DFT results

r2SCAN run on Mn replacing Si at the CoSi2(111)/w-AlN(000-1) coincidence interface (Si-terminated CoSi2, N-terminated AlN), one solute atom per 1.10 nm², matched at 9:13 surface cells, rotated by 13.9°, AlN strained by 0.7% and 0.7% (remark: not checked against measurements; an idealized interface, with no sites tried inside the AlN; the conductor would break within itself first; includes a transfer of charge that parted faces wouldn't have) finished: bulk-to-surface segregation energy (substitutional in CoSi2 to the AlN fracture face, negative when the surface is preferred) = -2.15 eV
r2SCAN run on P on the Si site at the Si-terminated CoSi2(111)/Si-terminated 3C-SiC(111) coincidence interface, one solute atom per 1.10 nm², matched at 9:13 surface cells, rotated by 13.9°, SiC strained by 1.5% and 1.5% (remark: not checked against measurements; an idealized interface, with no sites tried inside the SiC; includes a transfer of charge that parted faces wouldn't have) finished: bulk-to-surface segregation energy (substitutional in CoSi2 to the SiC fracture face, negative when the surface is preferred) = -0.45 eV
r2SCAN run on substitutional Mn on the Si site at the Si-terminated CoSi2(111)/Ru(0001) coincidence interface, one solute atom per 0.86 nm², matched at 7:13 surface cells, rotated by 5.2°, Ru strained by 2% and 2% (remark: not checked against measurements; an idealized interface, with no sites tried inside the Ru; the conductor would break within itself first) finished: E_seg^FS, substitutional solute from bulk CoSi2 to the CoSi2 fracture surface (negative = bound) = -0.72 eV